Calculated properties

compound, symmetry, case, functional, remark, result
CuMgZnTe3, C2/m, -, r2SCAN+rVV10, the magnetic order is undecided, maximum magnetic moment on an individual atom 0.12 Bohr magnetons; μ_0M_s 0.02 T; absolute spin polarisation at the Fermi level 8 %; ferromagnetic stabilization energy relative to the lowest competing magnetic order 4 meV per magnetic atom
Zr3Os3SiP2, P-62m, (20-21) surface, PBEsol, -, γ_surf 2.28 J m-2
PdSbZr, Pnma, -, r2SCAN, -, formation energy from the elements -0.80 eV atom⁻¹
Sc₂Si, Pnma, -, r2SCAN, -, maximum magnetic moment on an individual atom 0.49 Bohr magnetons; μ_0M_s 0.35 T; absolute spin polarisation at the Fermi level 13 %; ferromagnetic stabilization energy relative to the lowest competing magnetic order 27 meV per magnetic atom
CaY2HfTe6, C2/m, -, r2SCAN+rVV10, -, volumetric mass density 5.79 g/cc; formation energy with respect to competing phases 43 meV atom⁻¹; cohesion energy 4.74 eV atom⁻¹
BeCaCdF₄O₄S, I4̄m2, -, r2SCAN, -, net spin moment 0.00 Bohr magnetons per atom
BeNiP2O7, C2, -, r2SCAN+U, -, V/N 9.7 Å3/atom
RhSn₂, I4/mcm, (101) facet, r2SCAN, -, electron work function 4.43 eV
KCa4Hg2TlC16, C2/m, -, r2SCAN+rVV10, -, net spin moment 0.00 Bohr magnetons per atom
Nb₄S, P4/nmm, (001) facet, r2SCAN+D4, -, γ_surf 0.27 J m-2
Cs₈I₇MnO₄₈Sn₈, P312, -, r2SCANh, -, formation energy from the elements -1.12 eV atom⁻¹
LiS₄Ta₂, P3̄m1, spin-unpolarized, r2SCAN+rVV10, -, formation energy from the elements -1.37 eV atom⁻¹
Li2ScHfN3, R3m, -, r2SCAN, -, net spin moment 0.00 Bohr magnetons per atom
Ho₃Tl₄, R3̄, -, r2SCAN, -, volumetric mass density 11.82 g/cc; formation energy with respect to competing phases 9 meV atom⁻¹; total DOS at the Fermi energy 0.64 per eV per atom
Cd2B2O5, P-1, (10-1) surface, r2SCAN, -, γ_surf 0.61 J m-2
CoNaNiO₄, C2/m, -, r2SCAN+U+rVV10, -, B0 84 GPa
BaI₄Mg, I4₁/a, -, HSE06, -, computed Eg (direct) 4.54 eV; computed energy gap including spin-orbit interaction 4.16 eV
Ca₂In₃Na₃O₁₀Sr₂, C2/m, -, r2SCAN, -, formation energy from the elements -2.35 eV atom⁻¹
Cd₂Cl₆Ru, C2/m, -, r2SCAN+rVV10, -, V/N 23.0 Å3/atom
Be₂LaPt₃, P6/mmm, -, r2SCAN, -, formation energy with respect to competing phases -39 meV atom⁻¹; total DOS at the Fermi energy 0.30 per eV per atom
dibarium nitride, P3̄m1, -, r2SCAN+rVV10, -, volumetric mass density 4.62 g/cc; formation energy with respect to competing phases -22 meV atom⁻¹; cohesion energy 3.72 eV atom⁻¹; total DOS at the Fermi energy 0.60 per eV per atom
BaRuO3, Cmcm, -, r2SCAN, -, computed Eg 0.47 eV
Li10Co(AsO4)4, Pm, -, r2SCAN+U, -, formation energy from the elements -2.03 eV atom⁻¹
AcAsBa₂O₈Zr₃, P4mm, -, r2SCAN, -, formation energy from the elements -3.31 eV atom⁻¹
MgNb₆O₂₄Sc₅, P1̄, -, HSE06, -, computed Eg 4.72 eV
lanthanum disilicate, P1̄, -, r2SCAN, -, net spin moment 0.00 Bohr magnetons per atom
Cd2NbSbO7, Imma, -, r2SCAN, -, formation energy from the elements -1.95 eV atom⁻¹
Ba₂LiMg₄O₂₄P₄TlW₂, C2, -, HSE06, -, computed Eg 4.05 eV
H₆NaRb₂Y, Fm3̄m, -, HSE06, -, computed Eg 3.86 eV
HfLa₂Mg₂O₁₂WZn₂, P2/c, (010) facet, r2SCAN, -, γ_surf 1.51 J m-2
AsMg₂N₃, Cmc2₁, -, r2SCANh, -, formation energy from the elements -0.66 eV atom⁻¹
Cu₃O₆W, Pa3̄, (100) facet, r2SCAN, -, γ_surf 0.60 J m-2